- Si0.5Ge0.5(100)-(2×1):H (one H bonded to each dimer atom), band of the antisymmetric deformation of CH3 bonded to N (the higher in wavenumber of 2 such; 3 modes per cell) at the reacting site after the step Si-H* + Hf(NEtMe)4 → Si-Hf(NEtMe)3* + HNEtMe, simulation cell of 1.2 nm²: r2SCAN+rVV10 (remark: one random arrangement of the alloy; the product may have lower forms) lowest harmonic frequency in the band 1495 cm^-1, ω_harm (highest mode of the band) 1499 cm^-1
- uncovered (111) face of iridium, band of the rock of CH3 bonded to C (mixed with the bend of CH bonded to two C and Ru; 2 modes per cell) at the reacting site after the step Ru(EtCp)2 → C14H17Ru* + H* (Ru(EtCp)2 dissociates at a C-H bond of an ethyl's CH3), simulation cell of 1.0 nm²: r2SCAN+rVV10 (remark: such values missed their lab check in r2SCAN+rVV10; the product may have lower forms) lowest harmonic frequency in the band 1054 cm^-1, ω_harm (highest mode of the band) 1070 cm^-1